Computed values

crystal; system; method; remark; result
an O vacancy in amorphous In-Ga oxide (In:Ga = 1:1); 30 sampled sites that can trap electrons, Fermi level at the conduction band minimum; HSE06 (relaxed in HSE06); "a learned potential made the glass; not checked against measurements"; "fraction of sites with stable charge state +2 77 %; fraction of sites with stable charge state 0 23 %"
O vacancy occupied by two H in amorphous In-Ga oxide with In:Ga = 1:2; 7 sampled sites that can trap electrons, Fermi level at the conduction band minimum; HSE06 (relaxed in HSE06); "a learned potential made the glass; not checked against measurements"; "fraction of sites with stable charge state +2 86 %; fraction of sites with stable charge state 0 14 %"
oxygen vacancy in amorphous indium–gallium–zinc oxide (In:Ga:Zn atomic ratio 10:1:1); 25 sampled sites that can trap electrons, Fermi level at the conduction band minimum; HSE06; "a learned potential made the glass; not checked against measurements"; "fraction of sites with stable charge state +2 88 %; fraction of sites with stable charge state 0 12 %"
O vacancy that has trapped two H in amorphous In–Ga–Zn oxide of composition In:Ga:Zn = 2:1:1; 8 sampled sites that can trap electrons, Fermi level at the conduction band minimum; HISS; "a learned potential made the glass; not checked against measurements"; fraction of sites with stable charge state +2 100 %
O vacancy that has trapped two H in amorphous In–Ga–Zn oxide of composition In:Ga:Zn = 1:2:1; 8 sampled sites that can trap electrons, Fermi level at the conduction band minimum; HSE06 (relaxed in HSE06); "a learned potential made the glass; not checked against measurements"; fraction of sites with stable charge state +2 100 %
two hydrogen atoms substituting for one oxygen atom in a low-density amorphous InGaZnO4 model (5.24 g/cm³); 8 sampled sites that can trap electrons, Fermi level at the conduction band minimum; HSE06; "a learned potential made the glass; not checked against measurements"; "fraction of sites with stable charge state +2 88 %; fraction of sites with stable charge state +1 12 %"
an O vacancy holding two H in amorphous In-Zn oxide (In:Zn = 1:5); 6 sampled sites that can trap electrons, Fermi level at the conduction band minimum; HSE06 (relaxed in HSE06); "a learned potential made the glass; not checked against measurements"; fraction of sites with stable charge state +2 100 %
O vacancy occupied by two H in amorphous In-Ga oxide with In:Ga = 1:5; 8 sampled sites that can trap electrons, Fermi level at the conduction band minimum; r²SCAN; "a learned potential made the glass; not checked against measurements"; "fraction of sites with stable charge state +2 75 %; fraction of sites with stable charge state 0 25 %"
O vacancy occupied by two H in amorphous Ga-Zn oxide with Ga:Zn = 1:1; 8 sampled sites that can trap electrons, Fermi level at the conduction band minimum; r²SCAN; "a learned potential made the glass; not checked against measurements"; "fraction of sites with stable charge state +2 62 %; fraction of sites with stable charge state 0 38 %"
O vacancy occupied by two H in amorphous Ga-Zn oxide with Ga:Zn = 2:1; 8 sampled sites that can trap electrons, Fermi level at the conduction band minimum; r²SCAN; "a learned potential made the glass; not checked against measurements"; "fraction of sites with stable charge state +2 75 %; fraction of sites with stable charge state 0 25 %"
an O vacancy holding two H in amorphous In-Ga-Zn oxide (In:Ga:Zn = 1:3:6); 7 sampled sites that can trap electrons, Fermi level at the conduction band minimum; HSE06 (relaxed in HSE06); "a learned potential made the glass; not checked against measurements"; "fraction of sites with stable charge state +2 86 %; fraction of sites with stable charge state 0 14 %"
oxygen vacancy in amorphous indium–gallium–zinc oxide (In:Ga:Zn atomic ratio 1:1:4); 24 sampled sites that can trap electrons, Fermi level at the conduction band minimum; r²SCAN; "a learned potential made the glass; not checked against measurements"; "fraction of sites with stable charge state +2 75 %; fraction of sites with stable charge state 0 25 %"